Calculated properties

one Cl atom on free-standing graphene with a single C vacancy whose 3 rim atoms are replaced by N
functional: HSE06-D3(BJ) on r²SCAN+rVV10 geometries
remark: r2SCAN+rVV10 missed the one such barrier measured; bonds of the sheet break open; the atom probably desorbs more easily than it passes; partly strain, at r2SCAN+rVV10's lattice constant
ΔE‡ for passage through the sheet (from the landing site): 5.79 eV